Formula; System; Method; Remark; E(-1/-2) − EV in terms of the 4H-SiC valence band edge [eV]
Si vacancy near the 4H-SiC/nitrided SiO₂ interface, polar faces; 3.2 Å into the 4H-SiC from interface 1, the Si face, (0001), of 4H-SiC against nitrided SiO2, at a site bonded to 4 C; r²SCAN; "one site in one model; a metastable level in HSE06; the same calculation in HSE06 missed its lab check"; 1.71